Calculated properties

crystal  space group  system  functional  remark  result  experimental value
trigonal InGa2As3 (indium gallium arsenide)  P3m1  (10-10) biaxial strain, ε = -0.8%  PET-MAD-S 1.6+D3(BJ) (machine-learned potential)  -  lowest zone-center optical phonon frequency (negative if imaginary) 44.46 cm^-1  -
InS (indium sulfide)  -  sheet  DFT-LDA  -  lowest zone-center optical phonon frequency (negative if imaginary) 43.69 cm^-1  -
cubic perovskite CaHfO3  Pm-3m  -  CHGNet 0.3.0 (machine-learned potential)  -  lowest zone-center optical phonon frequency (negative if imaginary) -98.46 cm^-1  -
hexagonal YN (yttrium nitride)  P63/mmc  -  DFT (PBEsol)  -  lowest zone-center optical phonon frequency (negative if imaginary) 118.0 cm^-1  -
trigonal YScAlN3 (yttrium scandium aluminum nitride)  P3m1  -  DFT (PBEsol)  -  lowest zone-center optical phonon frequency (negative if imaginary) 81.26 cm^-1  -
orthorhombic AgNiF4 (silver nickel fluoride)  Cmmm  -  DFT-LDA  -  lowest zone-center optical phonon frequency (negative if imaginary) -44.67 cm^-1  -
trigonal MgCdZnO3 (magnesium cadmium zinc oxide)  P3m1  (11-20) biaxial strain, ε∥ = +2%, ε⊥ = 0  DFT (PBEsol)  -  lowest zone-center optical phonon frequency (negative if imaginary) 89.60 cm^-1  -
cubic perovskite BaZrO3  -  (001) biaxial strain, ε = +1.5%  DFT-LDA  -  lowest zone-center optical phonon frequency (negative if imaginary) 81.86 cm^-1; direction-averaged optical dielectric constant 4.930  unstrained BaZrO3 (Pm-3m): electronic permittivity 4
cubic intermetallic LiPdGa2  Fm-3m  (001) biaxial strain, ε = +0.8%  AM05  -  lowest zone-center optical phonon frequency (negative if imaginary) 132.7 cm^-1  -
trigonal GeSSe  P3m1  -  DFT-LDA  -  lowest zone-center optical phonon frequency (negative if imaginary) 147.2 cm^-1  -
tetragonal intermetallic PtAl2  I4/mmm  (001) biaxial strain, ε = -1%  EAM (force field)  -  lowest zone-center optical phonon frequency (negative if imaginary) 165.3 cm^-1  -
tetragonal Cd4NSbBr2  I-4m2  -  PET-OMAD-S (machine-learned potential)  -  lowest zone-center optical phonon frequency (negative if imaginary) -189.5 cm^-1  -
Cu2HfWO6  R-3  -  PET-MAD-S 1.6 (machine-learned potential)  -  lowest zone-center optical phonon frequency (negative if imaginary) 87.43 cm^-1  -
orthorhombic Si5CGe4  Imm2  (001) biaxial strain, ε∥ = +1.5%, ε⊥ = 0  GFN1-xTB (tight binding)  -  lowest zone-center optical phonon frequency (negative if imaginary) -133.4 cm^-1  -
Nb2VRe  P2/m  -  PET-OMat-S (machine-learned potential)  -  lowest zone-center optical phonon frequency (negative if imaginary) 145.6 cm^-1  -
cubic PtPdSi (platinum palladium silicide)  F-43m  ε_[001] = +3%, uniaxial  rev-vdW-DF2  doubtful: differences from other cells or methods may come from unequal k-meshes, smearings or other settings  lowest zone-center optical phonon frequency (negative if imaginary) 155.8 cm^-1  -
Ruddlesden-Popper Sr2ZrO4  -  -  SevenNet-0 (machine-learned potential)  -  lowest zone-center optical phonon frequency (negative if imaginary) -47.73 cm^-1  -
tetragonal Cs2SnBr4Cl2  I4/mmm  -  DFT (PBEsol)  -  lowest zone-center optical phonon frequency (negative if imaginary) 26.93 cm^-1; direction-averaged optical dielectric constant 3.380; polarization-averaged long-wavelength refractive index 1.839  -
rhombohedral BaPbF4 (barium lead fluoride)  R-3m  at the lattice parameters of SrPbF4  DFT (PBE)  -  lowest zone-center optical phonon frequency (negative if imaginary) 54.20 cm^-1  -
rhombohedral DyScTe2 (dysprosium scandium telluride)  R-3m  -  SevenNet-0 (machine-learned potential)  -  lowest zone-center optical phonon frequency (negative if imaginary) 76.60 cm^-1  -
hexagonal intermetallic LiRh  P-6m2  (0001) biaxial strain, ε = -3%  SevenNet-l3i5 (machine-learned potential)  -  lowest zone-center optical phonon frequency (negative if imaginary) 104.8 cm^-1  -
zinc-blende GaAs  F-43m  +2% biaxial strain in the (001) plane  DFT (PBE)  -  lowest zone-center optical phonon frequency (negative if imaginary) 243.4 cm^-1  -
rhombohedral Hg4SeTe3  R3m  -  PET-OMAD-S (machine-learned potential)  -  lowest zone-center optical phonon frequency (negative if imaginary) 12.95 cm^-1  -
tetragonal Sn2HfZrO6 (tin hafnium zirconium oxide)  P4/mmm  -  DFT (PBE)  -  lowest zone-center optical phonon frequency (negative if imaginary) -170.7 cm^-1; direction-averaged optical dielectric constant 7.534  -